transition-state theory on r2SCAN+rVV10 predicts that the reaction O-[C4H12NSi]* + Ru(acac)3 → O-Ru(acac)2* + [C4H12NSi]acac (Ru(acac)3 = tris(acetylacetonato)ruthenium) at a full inhibitor layer of bis(dimethylamino)dimethylsilane (bound by SiMe2(NMe2)2 + H* → SiC4H12N* + C2H7N; 2.1 per nm²), less one molecule per cell, on amorphous SiO2 with 4.1 OH/nm² (A = 1.45 nm², P = 10 Pa) (remark: not checked against measurements; one patch of a glass that a learned potential made; the reference layer relaxed to a lower form; the slab has a lower form; with estimated vibrations) has a log10(net TOF / s⁻¹) at 150 °C, without competing reactions of -32.6, a log10(net TOF / s⁻¹) at 250 °C, without competing reactions of -27.3 and a log10(net TOF / s⁻¹) at 350 °C, without competing reactions of -23.7.
r²SCAN gives a Zn atom (bonded to 4 O; 3.78 Å from the defect) at interstitial H (charge -1; as a hydroxyl; nearest metals Zn at 2.3 Å, In at 2.6 Å, In at 2.8 Å, Zn at 2.9 Å and In at 2.9 Å) in amorphous In-Ga-Zn oxide (In:Ga:Zn = 5:1:6) (remark: such values missed their lab check; a learned potential made the glass; it may ionize in a larger cell; metals trap two of the electrons, and in HSE06 such forms are almost never as stable as charge +1; the sign means little, as η is near 1) a ⁶⁷Zn C_Q of 12.0 MHz and an EFG asymmetry parameter η of 0.95.
optB88-vdW//r2SCAN+rVV10 gives the reaction O-H* + TiCl4 → O-TiCl3* + HCl at a full inhibitor layer of butanethiol (bound by BuSH + OH* → C4H9S* + H2O; 2.7 per nm²) on amorphous TiO2 with 4.1 OH per nm² (1.46 nm² cell) (remark: not checked against measurements; an unconfirmed saddle; one patch of a glass that a learned potential made) a transition-state energy referenced to the reactants at infinite separation of -0.68 eV, an activation barrier relative to the adsorbed state of 0.82 eV and an inhibitor-induced shift in transition-state energy (inhibited minus uninhibited surface, each at its best site) of 0.31 eV.
PBEsol on rescaled r2SCAN geometries (VASP) gives Si on Ga's site at the intrinsic stacking fault on (111) in GaP (space group F-43m) (charge +1) (remark: not checked against measurements; uncertain by about 0.005 eV from the potential step across the fault) a dopant segregation energy at the site closest to the fault plane, taken from the side of the polar fault with the lower dopant energy, negative values meaning segregation is favored of 0.000 eV and a dopant segregation energy at the most favorable site near the fault, taken from the side of the polar fault with the lower dopant energy, negative values meaning segregation is favored of -0.011 eV.
one-shot HSE06 on r2SCAN+rVV10 orbitals and geometries predicts that a (11-20) slab in vacuum with 10 cation layers cleaved from bulk wurtzite AlN (space group P6_3mc) (1 HCl adsorbed on each surface per 27 Å² cell) (remark: not checked against measurements; sensitive to the arrangement of H) has an ionisation energy change ΔIE from the bare film (bulk band-edge reference, two-face average) of 1.49 eV.
DD-PBE0 on HSE06 geometries gives interstitial Os in Si (charge +1, spin 1/2, about D2d symmetry, nucleus: Si with 4 Si at 2.36 to 2.38 Å and 1 Os at 2.75 Å, 2.75 Å from the atom with the most spin, mean of 2 alike) (remark: sensitive to the k-mesh; rough, as it's sensitive to the k-mesh; the isotropic part lacks core polarization) a ²⁹Si Fermi contact term of 6.14 MHz and a b(²⁹Si) (A∥ = a + 2b) of -1.58 MHz.
HSE06 predicts that V_O defect in amorphous In-Zn oxide, In/Zn = 1/1 (sample #6, 162 atoms) (remark: a learned potential made the glass; not checked against measurements) has an activation energy for long-range migration out of the deepest trap site, charge +2 of 1.25 eV.
r²SCAN predicts that B trapped at a vacancy of Al in Al3Sc (space group Pm-3m) (B next to 4 Al and 4 Sc, including the vacancy's formation, B taken from α-rhombohedral B, removed Al referred to the pure element) (remark: not checked against measurements) has a dissolution energy neglecting zero-point vibrations of 2.31 eV.
RPBE on r2SCAN geometries gives Mn substituting for Ru at the unstable stacking fault for 1/3[-12-10] slip on (10-10) in Ru (space group P6_3/mmc) (remark: not checked against measurements) a segregation energy at the site closest to the fault plane (negative = bound) of -0.129 eV and a segregation energy at the lowest-energy site near the fault (negative = bound) of -0.188 eV.
r²SCAN gives an O atom (bonded to 2 In and 1 Zn; 2.52 Å from the defect) at an O vacancy (charge 0; the missing O was bonded to 3 In; nearest metals In at 1.9 Å, In at 2.0 Å, In at 3.0 Å, Zn at 3.3 Å and In at 3.6 Å) in low-density amorphous InGaZnO4 (4.75 g/cm³) (remark: such values missed their lab check; a learned potential made the glass) a ¹⁷O QCC (C_Q) of 5.43 MHz and an EFG asymmetry parameter η of 0.32.
harmonic transition-state theory on rev-vdW-DF2 predicts that the reaction Si2H6* → 2 SiH3* on Si-terminated CoSi2(111) precovered with 1.8 PF3 per nm² (A = 1.12 nm²) (remark: this method missed its lab check on clean surfaces' barriers) has a log10 k_f(200 °C) in s⁻¹ of 2.3, a log10 k_f(300 °C) in s⁻¹ of 3.8, a log10 k_f(400 °C) in s⁻¹ of 4.8, a log10 of the site-normalized backward rate constant in s⁻¹ at unit coverages, 300 °C of -6.6 and a log10(reaction probability per collision from the gas) at 300 °C, site blocking by the layer ignored of -7.8.
r2SCAN+rVV10 gives the reaction 1/2 O2(g) → O(surface) on O-adsorbed Al(100) (θ = 0.8 O/nm², initially adsorbate-free surface) (cell area 1.27 nm²) (remark: this method missed its lab check; a rebuilt layer, which a real surface needn't reach) a coverage-averaged reaction energy, 0 → this coverage of -4.08 eV.
r2SCAN+rVV10 predicts that the band of the rock of SiH3 bonded to C (mixed with the motion of the slab's own bonds; the lower in wavenumber of 2 such; one mode per cell) at the reacting site after the step SiH4(g) → SiH3* + H* (at two bonded surface atoms (bare Si and bare C)) on otherwise H-covered 4H-SiC(11-20) (1.1 nm² cell) (remark: the product may have lower forms; less sure, as it couples to atoms that were held) has a wave number (harmonic) of 604 1/cm.
HSE06 gives the O-site N dopant in amorphous InGaZnO (In/Ga/Zn = 2/3/1) (O site coordinated by one Ga (1.91 Å), two Zn (1.95, 1.98 Å) and one In (2.20 Å) in the pristine host, Fermi level at CBM, relative to ½N2 and ½O2) (remark: a learned potential made the glass; not checked against measurements, and a related check on crystals missed; one site in one model) a formation energy in charge state -1 of 3.31 eV.
r2SCAN on r2SCAN+rVV10 geometries predicts that a surface Ga atom (bonded to 4 O; 0.7 Å below the adsorbate-free surface's top heavy atom) beside reacted EtSH (split into C2H5S (on Ga) and H (on O)) on bare (010) face of beta-Ga2O3 (adsorbed at a surface density of 0.73 × 10¹⁴ per cm²) (remark: the surface is metastable, as it has a lower form; other products may be lower) has a ground-state q_Bader(Ga) of 1.87 e and a final-state Bader charge of Ga, including the core-hole charge of 2.23 e.
HSE06 ΔSCF on r2SCAN+rVV10 geometries predicts that an O atom (in C4H10AlO; bonded to C and Al) of reacted AlMe2(OiPr) (split into C4H10AlFO (with F from the slab, on F) and CH3 (on Si)) on β-Si3N4(0001) with 6.0 F and 6.0 NH per nm² (adsorbed at a surface density of 0.67 × 10¹⁴ per cm²) (remark: its lab check passed, but had no case like this; other products may be lower) has an E_B(O 1s) (adsorbate-free surface E_vac = 0, calibrated to one experimental line) of 536.02 eV.
ωB97M-V/SMD//B3LYP-D4 gives the third intermediate in the aqueous cleavage of the Si-N bond of Si(OH)2F-NHSiH3 (a cluster model of silicon nitride) by water (helped by H3PO4) (3 further explicit waters, etchant at 1 mol/L, associative path; at this point: adduct) a Wiberg bond index of the Si–N bond to the leaving group of 0.43, an IAO atomic charge at the Si centre of 1.91 e and an IAO charge on the leaving N of -0.94 e.
r2SCAN-D4//ωB97X-D3(BJ) gives the gas-phase dissociation GeCl3(dmae) → GeCl2(dmae) + Cl (dmae: 2-dimethylaminoethoxo) (remark: not checked against measurements) a bond dissociation energy at 0 K of 3.45 eV.
ωB97M-V//r2SCAN+rVV10 with a CCSD(T) cluster correction predicts that the reaction SiCl2(g) + Cl* → SiCl3* (insertion in a surface bond) at a surface Ge atom next to Ge on Cl-passivated Si(001)-(2×1) (surface supercell of 2.36 nm²) (remark: not checked against measurements) has an E_ads of the unreacted molecule (negative = bound) of -0.31 eV and a reaction energy relative to the separated reactants of -2.04 eV.
r2SCAN molecular dynamics gives the recoil ejection of F from the surface of (110) surface of tungsten, initially bare, with 1.2 fluorine atoms added per square nanometer (fluorine at the very top of the slab, attached through 2 F–W bonds, recoiling perpendicularly outward, 0 K, 0.85 nm² cell) (remark: not checked against measurements; the fragment may still share charge with the slab where its flight was stopped) an estimated final outward KE of ejected F following a recoil of 5.294 eV of 0.14 eV.
ωB97M-V/SMD//B3LYP-D4 gives the aqueous cleavage of the Si-Si bond of Si(OSiH3)3-SiH3 (a cluster model of silicon under its native oxide) by HF (3 additional explicit H₂O, etchant at 1 mol L⁻¹, associative reaction path) (remark: this method missed its lab check) a product-complex free energy at 25 °C, referenced to the free reactants of -97.0 kJ mol⁻¹.
harmonic transition-state theory on r2SCAN+rVV10//rev-vdW-DF2 gives CH2NCH2* dissociation to CH2NCH* and H* on Mo/Si-terminated t-MoSi2(110) (remark: the same calculation in rev-vdW-DF2 missed its lab check on barriers) a log10 k_f(200 °C) in s⁻¹ of 7.6, a log10 k_f(300 °C) in s⁻¹ of 8.6, a log10 k_f(400 °C) in s⁻¹ of 9.3 and a log10 of the site-normalized backward rate constant in s⁻¹ at unit coverages, 300 °C of 8.8.
B2GP-PLYP-D3(BJ)//ωB97X-D3(BJ) predicts that the gas-phase dissociation Nb(NtBu)F → Nb(NtBu) + F (remark: not checked against measurements) has a bond dissociation energy at 0 K of 6.03 eV.
optB88-vdW//r2SCAN+rVV10 predicts that an inhibitor layer of butanethiol (bound by BuSH + NH2* → C4H9S* + NH3) on aminated monoclinic HfO2(001), with 3.8 bridging NH2 and 3.8 bridging OH per nm² (1.06 nm² cell) (remark: r2SCAN+rVV10 missed its lab check on layers' densities and losses; the slab has a lower form) has a ΔE_rxn per added molecule, 0 → 0.9 nm⁻² of -0.31 eV, a ΔE_rxn per added molecule, 0.9 → 1.9 nm⁻² of -0.44 eV, a ΔE_rxn per added molecule, 1.9 → 2.8 nm⁻² of -0.54 eV and a ΔE_rxn per added molecule, 2.8 → 3.8 nm⁻² of -0.64 eV.